Simulation summary

Compound; Symmetry; System; Theory; Remark; Result
ScInN2; R-3m; Fe substituting for In, 1 in 8; HSE06 hybrid DFT; -; "computed highest occupied to lowest unoccupied eigenvalue gap 1.738 eV; total magnetic moment per cell 5 Bohr magnetons; maximum atom-resolved spin moment 3.928 Bohr magnetons"
HfS3; #11; substitutional I impurity at the S site (site 1 of 3), under +1.5% of biaxial strain in the (001) plane, 4.17% I; DFT-LDA; -; computed highest occupied to lowest unoccupied eigenvalue gap 0.000 eV
CoSb3 skutterudite; -; substitutional Ru impurity at the Co site, 12.5% Ru; SCAN; -; computed highest occupied to lowest unoccupied eigenvalue gap 0.000 eV
K2TaSbO6; #123; substitutional N impurity at the O site (next to 1 Sb and 1 Ta), 8.33% N; r2SCAN meta-GGA; doubtful: the cell's symmetry or starting geometry may have kept it from a lower structure; computed highest occupied to lowest unoccupied eigenvalue gap 0.000 eV
Te; #5; neutral O at an interstitial site, under -2% of biaxial strain in the (11-20) plane, 24-atom cell; PBE+D3(BJ); -; computed highest occupied to lowest unoccupied eigenvalue gap 0.080 eV
IrCo3Si4; #146; substitutional Ge impurity at the Si site (next to 6 Co, 1 Ir and 6 Si), 25% Ge; HSE06 hybrid DFT; doubtful: the step to a band edge, which was taken from another method's bands, may not hold here; computed highest occupied to lowest unoccupied eigenvalue gap 0.000 eV
InGa5As6; #6; substitutional Ge impurity at the As site (site 2 of 6), 1 in 24; GGA-PBEsol; -; computed highest occupied to lowest unoccupied eigenvalue gap 0.000 eV
W2Se3Te; #156; substitutional P impurity at the Te site, 1 in 4; HSE03; -; computed highest occupied to lowest unoccupied eigenvalue gap 0.000 eV
Cu2ZnSnS4; I-4; under -0.8% of biaxial strain in the (001) plane; SCAN; -; computed highest occupied to lowest unoccupied eigenvalue gap 0.468 eV
rutile TiO2; #136; neutral vacancy on the Ti sublattice, 24-atom cell; PBE0; -; "computed highest occupied to lowest unoccupied eigenvalue gap 2.070 eV; total magnetic moment per cell 4 Bohr magnetons; maximum atom-resolved spin moment 0.935 Bohr magnetons"
ZrSiTe; #129; -; DFT-LDA; -; computed highest occupied to lowest unoccupied eigenvalue gap 0.022 eV
WMoS2Te2; #187; under -1.6% of biaxial strain in the (0001) plane (on the ordered crystal's own axes); GGA-PBE; -; computed highest occupied to lowest unoccupied eigenvalue gap 0.000 eV